First-principles data

r2SCAN+rVV10 gives ZrBr2 [P-1] an electrons per atom (filled shells, Zr 4d) of 2.9, a band centre from the valence band top (filled shells, Zr 4d) of -2.09 eV, an electrons per atom (filled shells, Br 4p) of 5.3 and a band centre from the valence band top (filled shells, Br 4p) of -4.05 eV.
r²SCAN predicts that tetragonal Ca₂Zn₄Ga₃Sn [P4̄m2, no. 115] has a formation energy of -0.37 eV per atom.